DFT results

Al5P3Se3 (Pmm2)
functional: r²SCAN+rVV10
net magnetization: 0.0 μ_B/atom

Sc₃Ni₃Al (Cmcm, #63)
functional: r2SCAN meta-GGA
E_form: -0.5 eV/atom

Cu3Au-type MnPt₃
functional: r2SCAN meta-GGA
calculated density: 17.80 g/cm3
energy relative to competing phases: -37 meV/atom
cohesive energy: 5.58 eV/atom
DOS at EF: 0.72 per eV per atom

SrBiFeTiO₆ (Pc, #7), transition: Néel
functional: HSE06 fit to orders, Monte Carlo
Néel temperature from HSE06 energy mapping: 285 K